{"compound": "monoclinic La₃Au₂N", "space_group": "C2/c", "method": "r2SCAN meta-GGA", "imaginary part of the interband dielectric function at 0.5 eV": 53, "imaginary part of the interband dielectric function at 0.75 eV": 39, "imaginary part of the interband dielectric function at 1 eV": 30, "imaginary part of the interband dielectric function at 1.25 eV": 22, "imaginary part of the interband dielectric function at 1.5 eV": 13, "imaginary part of the interband dielectric function at 2 eV": 8.4}